Simulation summary

## single gas-phase pair of neutral Hf and W atoms, lowest-lying state found, measured from the free-atom dissociation limit
scalar-relativistic Hartree-Fock results
remark: not checked against measurements; lacks spin-orbit coupling, which matters here
interaction energy at a separation of 1.1 Å: 159.5 eV
interaction energy at a separation of 1.2 Å: 98.67 eV
interaction energy at a separation of 1.3 Å: 61.65 eV
interaction energy at a separation of 1.4 Å: 38.82 eV
interaction energy at a separation of 1.5 Å: 24.64 eV
interaction energy at a separation of 1.6 Å: 15.68 eV

## amorphous oxide with a metal composition of In:Ga:Zn = 1:1:4, Zn atom (bonded to 4 O at 1.89 to 1.98 Å), pristine structure from quench run 3
HSE06 on r2SCAN geometries results
remark: such values missed their lab check; a learned potential made the glass
zinc-67 quadrupolar coupling C_Q: -13.8 MHz

## Hf₅Ir₃ (P6₃/mcm, #193), r2SCAN-optimized geometry
r2SCAN meta-GGA results
Sharvin conductance per unit area through the (0001) plane: 0.445 ×10¹⁵ S/m²
Sharvin conductance per unit area through the (101̄0) plane: 0.275 ×10¹⁵ S/m²
Sharvin conductance per unit area through the (112̄0) plane: 0.274 ×10¹⁵ S/m²
Sharvin conductance per unit area through the (101̄1) plane: 0.409 ×10¹⁵ S/m²

## the gas-phase ion-pair formation e⁻ + Ru(CO)3(PF3) → Ru(CO)3⁺ + PF3⁻ + e⁻
B2GP-PLYP-D3(BJ)//ωB97X-D3(BJ) results
remark: not checked against measurements
reaction threshold energy from thermochemistry at 0 K: 9.96 eV

## In-Ga-O in the amorphous phase (In:Ga at. ratio 2:1), O atom (bonded to 3 In and 1 Ga; to 2 In and 1 Ga without the defect; 2.70 Å from the defect) at an O vacancy holding two H (charge +2; as one H on metal and a hydroxyl; the missing O was bonded to 3 In and 1 Ga; nearest metals In at 2.1 Å, Ga at 2.1 Å, In at 2.4 Å, In at 2.6 Å and In at 3.3 Å)
r2SCAN meta-GGA results
remark: not checked against measurements; a learned potential made the glass; without the cell's charged background, about 0.2 eV higher per unit of positive charge; with the core hole its sign may differ
O 1s XPS binding energy shift (initial-state approximation) referenced to the mean of all O sites in the defect-free film: -0.14 eV
change in the atom's initial-state O 1s binding energy on introducing the defect: 0.22 eV

## Pt (111), bare, reaction HfCl4 → HfCl3* + Cl* at a full inhibitor layer of 3-hexyne (bound by hexyne → C6H9* + ½ H2; 3.0 per nm²), less one molecule per cell,, in-plane cell area 1.67 nm²
rev-vdW-DF2//r2SCAN+rVV10 results
remark: not checked against measurements
energy of the transition state with respect to the separated reactants: -0.65 eV
barrier height measured from the adsorbed state: 0.44 eV
change in transition-state energy due to the inhibitor (inhibited − uninhibited, most favorable site on each): 0.55 eV
reaction energy before product desorption, relative to the separated reactants: -0.72 eV

## W_4 cluster on monolayer WSe₂, lowest-energy geometry found, no chemical reaction with the support
DFT (PBEsol) results
remark: the same calculation in r2SCAN+rVV10 missed its lab check; rests on an intact structure that is metastable against reacting with the surface
cluster binding energy per atom vs. separated adatoms on the surface (positive = bound): 3.62 eV
dissociation energy for loss of one atom as an isolated adatom: 5.73 eV
binding energy relative to separate adsorbed clusters of 2 and 2 atoms (positive if bound): 6.50 eV

## short-circuited metal-ferroelectric-metal capacitor with (001)-oriented Pca21 Hf₀.₅Zr₀.₅O₂ and IrAl(110) electrodes, 8 cation layers thick, ordered alloy, CsCl-type IrAl strained to match the film, abrupt interfaces, single domain, polarization relative to cubic fluorite
RPBE on r2SCAN+rVV10 geometries results
remark: not checked against measurements
electric field across the film thickness (negative when opposing the polarisation): 0.1 MV/cm

## amorphous InGaZnO4, O atom (bonded to 1 In and 2 Ga; 2.13 Å from the defect) at an O vacancy (charge +2; the missing O was bonded to 3 In and 1 Ga; nearest metals In at 2.2 Å, Ga at 2.2 Å, In at 2.4 Å, In at 2.9 Å and Zn at 3.5 Å)
HSE06 on r2SCAN geometries results
remark: such values missed their lab check; a learned potential made the glass
¹⁷O NMR quadrupolar coupling parameter C_Q: 5.55 MHz

## clean NiO(100), reaction Ni* + 2 H(Me2amd)(g) → Ni vacancy holding 2 H + Ni(Me2amd)2(g) (Me2amd = N,N'-dimethylacetamidinate) at a top Ni atom (originally bonded to 5 O), 1.38 nm² slab cell
ωB97M-V//r2SCAN+rVV10 results
remark: r2SCAN+rVV10 missed its lab check on which materials etch
net reaction energy per atom removed: 1.36 eV

## A15 Zr₃Au (Pm3̄n, #223), r2SCAN-optimized geometry
LAK + Boltzmann transport with a constant mean free path results
remark: not checked against measurements
orbital MR (B ⊥ I, Bλ = 100 T nm, three-axis average): 1.8 %
orbital MR (B ⊥ I, Bλ = 1000 T nm, three-axis average): 49 %
three-axis-averaged longitudinal orbital magnetoresistance at Bλ = 100 T·nm: 0.73 %
three-axis-averaged longitudinal orbital magnetoresistance at Bλ = 1000 T·nm: 9.9 %

## Cu substituting for Al at the Σ3 (112)[1-10] symmetric tilt grain boundary in CsCl-type RhAl, substituting for Al 1.3 Å from the boundary plane, one solute atom per 0.87 nm²
r2SCAN meta-GGA results
remark: not checked against measurements
E_seg relative to a substitutional site in bulk RhAl (negative if bound): -0.08 eV

## amorphous SiO₂ with 4.1 OH groups per square nanometer, reaction O-H* + O-InMe2* → (O)2InMe* + CH4 (later ligand exchange; following O-H* + InMe3 → O-InMe2* + CH4; the grafted In is bonded to one O of the surface), in-plane supercell area 1.45 nm²
transition-state theory on HSE06-D3(BJ)//r2SCAN+rVV10 results
remark: r2SCAN+rVV10 missed its lab check on barriers; one patch of a glass that a learned potential made
base-10 logarithm of the barrier-crossing rate constant in s⁻¹ at 100 °C: -0.7
base-10 logarithm of the barrier-crossing rate constant in s⁻¹ at 200 °C: 2.1
base-10 logarithm of the barrier-crossing rate constant in s⁻¹ at 300 °C: 3.9
base-10 logarithm of the barrier-crossing rate constant in s⁻¹ at 400 °C: 5.2

## the reactant complex of the gas-phase oxygen transfer RhCl(PF3) + N2O → RhOCl(PF3) + N2, triplet
ωB97X-D3(BJ) results
molar entropy at 298 K and 1 bar referenced to the isolated reactants: -119.3 J/(mol K)
length of the additional Rh-N bond between the two reactants: 2.61 Å
Mayer bond order (MBO) of the additional Rh–N bond linking the reactants: 0.12
q_Hirshfeld (first reactant fragment): -0.06 e
excess of spin-up over spin-down electrons on the first reactant's atoms: 1.95

## diamond cubic silicon (Fd3̄m, #227), complex formed by H in an interstitial position and Fe in an interstitial position (Hᵢ–Feᵢ), charge +2, spin 3/2, about Cs symmetry, nucleus: Fe with 10 Si at 2.42 to 2.81 Å, part of the defect and with the most spin
HSE06 hybrid DFT results
remark: transition-metal guests' couplings missed their lab check; the orbital term is left out, and may be large
⁵⁷Fe hyperfine coupling constant A_1 (principal values A_1, A_2, A_3 in order of increasing magnitude): -11.4 MHz
⁵⁷Fe hyperfine principal value of intermediate magnitude: -14.3 MHz
largest-magnitude principal component of A(⁵⁷Fe): -18.1 MHz
⁵⁷Fe Fermi contact hyperfine term due to core spin polarization: -30.1 MHz

## slab model of the orthorhombic Pca21 HfO₂ (001) surface (free-standing, 6 cation layers), polar axis [001], (1×2) slab, 2 OH⁻/H⁺ adsorbed on the positive/negative faces and 1 Hf-site Zr per 52 Å² cell, dopants in the first cation layer of the positively polarized face
r2SCAN on r2SCAN+rVV10 geometries results
remark: the same calculation in r2SCAN+rVV10 missed its lab check
segregation energy from the film's middle (negative if favorable): -0.094 eV per Zr

## the transition state of the gas-phase ligand exchange Rh(acac)(cod) + BH3 → RhH(cod) + BH2OC(CH3)(CHC(CH3)(O)), singlet path, step 2 of 2; acac: acetylacetonate, cod: 1,5-cyclooctadiene
ωB97X-D3(BJ) results
unsigned imaginary frequency ν_i: 75 1/cm
length of the additional Rh-B bond between the two reactants: 2.18 Å
Mayer bond order (MBO) of the additional Rh–B bond linking the reactants: 0.33
length of the additional Rh-H bond between the two reactants: 2.18 Å
Mayer bond order (MBO) of the additional Rh–H bond linking the reactants: 0.13
q_Hirshfeld (first reactant fragment): 0.22 e

## CoH(PF2)(PF3) adsorbed on Al/Co-terminated CoAl(110)
optB88-vdW//rev-vdW-DF2 results
remark: the same calculation in rev-vdW-DF2 missed its lab check
formation energy taking Co(s), HF(g), PH₃(g) and H₂(g) as the reference states: -5.51 eV

## gas-phase CF₃⁺ formation via e⁻ + Al(CF₃)Cl₂ → AlCl₂ + CF₃⁺ + 2e⁻
B2GP-PLYP-D3(BJ)//ωB97X-D3(BJ) results
remark: not checked against measurements
reaction threshold energy from thermochemistry at 0 K: 12.26 eV

## an O vacancy near the interface of amorphous Al2O3 on amorphous InGaZn4O7, 6.7 Å into the amorphous InGaZn4O7 from interface 2, total charge 0, reaction: the O vacancy + H2 → 2 H on its cations
r2SCAN + harmonic transition-state theory results
remark: one path at one site in one model; only H's modes are counted; no tunnelling; not checked against measurements
k_f,H/k_f,D at 125 °C: 4.8
k_f,H/k_f,D at 400 °C: 2.9

## aqueous-phase Si–O bond scission in the SiO₂ model cluster Si(OSiH₃)F₂-OSiH₃ by H2O with the assistance of H₂PO₄⁻, 1 M etchant, 3 more waters treated explicitly, associative channel
r2SCAN-D4/SMD//B3LYP-D4 results
remark: this method missed its lab check; the change with temperature is unreliable
log10(k_Eyring/s⁻¹) per bond at 80 °C with 1 mol/L etchant: 5.1
log10(k_Eyring/s⁻¹) per bond at 160 °C with 1 mol/L etchant: 4.7

## Nb on Al(100) in pseudomorphic registry
DFT (PBEsol) results
remark: the same calculation in r2SCAN+rVV10 missed its lab check on wetting
energy per atom to add ML 1, referenced to strain-free bulk metal (negative if wetting): 0.55 eV
energy per atom to add ML 2, referenced to strain-free bulk metal: 0.11 eV
energy per atom to add ML 3, referenced to strain-free bulk metal: 0.16 eV
change in surface free energy from the first ML at 0 K, with the metal chemical potential set to the bulk metal: 1.10 J/m^2
energy cost per atom of placing the first monolayer in the second layer, with the substrate's top layer above it: -0.90 eV

## scandium trialuminide (Pm3̄m, #221), freestanding NW (wire axis ∥ [111], D = 1.31 nm), 56 atoms per unit cell, composition Al₄₂Sc₁₄
PBEsol on rescaled r2SCAN geometries results
remark: not checked against measurements
excess energy with respect to bulk at 0 K: 0.550 eV atom⁻¹
(E − E_bulk)/A at 0 K (A the nominal surface area): 1.70 J/m^2

## monoclinic HfO₂, Tc replacing Hf, net spin 2 μB at charge -1 and 1 μB at charge -2
DD-r2SCAN results
ε(2-/1-) − E_v: 5.39 eV
E_c − ε(2-/1-): 1.19 eV